crystal; symmetry; case; theory; maximum host-atom displacement [angstrom]
Ni3Bi2Se2; I2_13; neutral nickel vacancy (V_Ni), 28-atom cell; r2SCAN; 0.238
Cs2RuCl2Br4; I4/mmm; neutral H interstitial, 36-atom cell; PBEsol; 0.199
KAuO2; Cmcm; neutral lithium interstitial (Li_i), 48-atom cell; r2SCAN; 0.439
SrNi3Si2; P63/mmc; neutral B interstitial, 36-atom cell; r2SCAN; 0.558
MnCo2Al4; R-3m; neutral aluminum interstitial (Al_i), 42-atom cell; PBEsol; 0.337
In2GaP3; Pmn2_1; neutral oxygen interstitial (O_i), 24-atom cell; r2SCAN; 0.478
Ge7S2Se2Te3; Cm; neutral Ge interstitial, 56-atom cell; PBEsol; 1.030
Mg3La3Ir2Au; P31m; neutral magnesium interstitial (Mg_i), 27-atom cell; PBEsol; 1.290
LaPdGa; P-6m2; neutral palladium interstitial (Pd_i), 36-atom cell; r2SCAN; 1.266
LiZrMn2Se6; P-3m1; neutral Zr interstitial, 30-atom cell; r²SCAN+rVV10; 0.284
TaW3S3Se5; P3m1; neutral hydrogen interstitial (H_i), 36-atom cell; r²SCAN+D3(BJ); 0.035
hcp Hf; P63/mmc; neutral N interstitial, 36-atom cell; r2SCAN; 0.029
Hf3ZrS7Te; Pm; neutral sulfur interstitial (S_i), 24-atom cell; r²SCAN+D3(BJ); 1.075
NaPdTl2F6; I4/mmm; neutral fluorine interstitial (F_i), 30-atom cell; r2SCAN; 1.867
Ca3LaSn12; P4/mmm; neutral nitrogen interstitial (N_i), 32-atom cell; r2SCAN; 0.217
Ag15InSn4; P4/mmm; neutral oxygen interstitial (O_i), 40-atom cell; r2SCAN; 0.573
Ta13Mo3; Amm2; neutral tantalum vacancy (V_Ta) (site 5 of 7), 32-atom cell; r2SCAN; 0.140
Sc2IrPtIn4; Amm2; neutral scandium vacancy (V_Sc) (next to 2 Ir), 24-atom cell; r2SCAN; 0.362
Zn7Se5Te2; R3m; neutral lithium interstitial (Li_i), 42-atom cell; r2SCAN; 0.186
Cu4In3GaO8; P2/m; neutral indium interstitial (In_i), 32-atom cell; r2SCAN; 0.659
PdNiGe; P4/nmm; neutral helium interstitial (He_i), 24-atom cell; r2SCAN; 0.250
Ta3W2; I4/mmm; neutral hydrogen interstitial (H_i), 25-atom cell; r2SCAN; 0.051
YGaAl2; P4/mmm; neutral yttrium interstitial (Y_i), 32-atom cell; r2SCAN; 0.732
ZrRh6Ge4; P-6m2; neutral carbon interstitial (C_i), 33-atom cell; r2SCAN; 0.293